First-principles data

Task: estimate the r2SCAN meta-GGA result for tungsten iridium boride (WIrB₄) (Pmma).
Answer: R(58.4 nm) from TDDFT 45.4 %, R(30.4 nm) from TDDFT 0.97 %, TD-DFT optical penetration depth δ_p at λ = 58.4 nm 5.6 nm and TD-DFT optical penetration depth δ_p at λ = 30.4 nm 21.0 nm

Q: What does DFT-LDA give for the Re-Os-Pt compound Re₈OsPt (Pm)?
A: The R(58.4 nm) from TDDFT is 43.3 %, the R(30.4 nm) from TDDFT is 0.29 %, the TD-DFT optical penetration depth δ_p at λ = 58.4 nm is 4.0 nm and the TD-DFT optical penetration depth δ_p at λ = 30.4 nm is 26.8 nm.

Task: estimate the r2SCAN meta-GGA result for the Re-Os-Ir compound Re₈OsIr (Amm2).
Answer: R(58.4 nm) from TDDFT 47.2 %, R(30.4 nm) from TDDFT 0.45 %, TD-DFT optical penetration depth δ_p at λ = 58.4 nm 3.9 nm and TD-DFT optical penetration depth δ_p at λ = 30.4 nm 30.8 nm

Task: estimate the r2SCAN meta-GGA result for lithium magnesium thorium sulfide (Li₂MgThS₄) (I4̄2m).
Answer: R(58.4 nm) from TDDFT 4.7 %, R(30.4 nm) from TDDFT 0.34 %, TD-DFT optical penetration depth δ_p at λ = 58.4 nm 17.6 nm and TD-DFT optical penetration depth δ_p at λ = 30.4 nm 102.7 nm

Task: estimate the r2SCAN meta-GGA result for the Rh-Ir compound Rh₂Ir (Pnma).
Answer: R(58.4 nm) from TDDFT 28.7 %, R(30.4 nm) from TDDFT 2.56 %, TD-DFT optical penetration depth δ_p at λ = 58.4 nm 3.5 nm and TD-DFT optical penetration depth δ_p at λ = 30.4 nm 12.1 nm

Task: estimate the r2SCAN meta-GGA result for the W-Re-Ir compound WRe₆Ir (P6̄m2).
Answer: R(58.4 nm) from TDDFT 48.1 %, R(30.4 nm) from TDDFT 0.41 %, TD-DFT optical penetration depth δ_p at λ = 58.4 nm 4.0 nm and TD-DFT optical penetration depth δ_p at λ = 30.4 nm 25.5 nm

Task: estimate the r2SCAN meta-GGA result for Li7Si2B18 (Amm2).
Answer: R(58.4 nm) from TDDFT 13.6 %, R(30.4 nm) from TDDFT 0.43 %, TD-DFT optical penetration depth δ_p at λ = 58.4 nm 15.1 nm and TD-DFT optical penetration depth δ_p at λ = 30.4 nm 85.8 nm

Task: estimate the r2SCAN meta-GGA result for chromium ruthenium boride (Cr₂RuB₁₂) (Pnnm).
Answer: R(58.4 nm) from TDDFT 36.5 %, R(30.4 nm) from TDDFT 1.07 %, TD-DFT optical penetration depth δ_p at λ = 58.4 nm 6.4 nm and TD-DFT optical penetration depth δ_p at λ = 30.4 nm 34.5 nm

Q: What does DFT-LDA give for the Re-Os-Ir compound Re₂OsIr (Pmm2)?
A: The R(58.4 nm) from TDDFT is 42.6 %, the R(30.4 nm) from TDDFT is 0.74 %, the TD-DFT optical penetration depth δ_p at λ = 58.4 nm is 3.7 nm and the TD-DFT optical penetration depth δ_p at λ = 30.4 nm is 22.9 nm.

Q: What does r2SCAN meta-GGA give for Be₄Si₂PN₇ (C2)?
A: The R(58.4 nm) from TDDFT is 40.6 %, the R(30.4 nm) from TDDFT is 1.28 %, the TD-DFT optical penetration depth δ_p at λ = 58.4 nm is 5.4 nm and the TD-DFT optical penetration depth δ_p at λ = 30.4 nm is 27.0 nm.

Q: What does r2SCAN meta-GGA give for the W-Ru-Ir compound WRu₆Ir (P6̄m2)?
A: The R(58.4 nm) from TDDFT is 34.6 %, the R(30.4 nm) from TDDFT is 0.94 %, the TD-DFT optical penetration depth δ_p at λ = 58.4 nm is 3.8 nm and the TD-DFT optical penetration depth δ_p at λ = 30.4 nm is 16.6 nm.